Computed values

## AgCd₂GaSe₄ (100) surface (I4̄2m, tetragonal), 15.0 Å film
DFT-r2SCAN results
surface energy per unit area: 0.57 J/m2